Computed values

Within PBEsol, Ag₅In₄Sn [Cm, no. 8] ((010) in-plane biaxial strain of -2%) (remark: doubtful) is found to have an E_strain of 2.377 meV atom⁻¹.